Computed values

α-ruthenium tetraphosphide (010) (P21/c), top layer P, then P and Ru; r²SCAN; calculated gap at face: 0.55 eV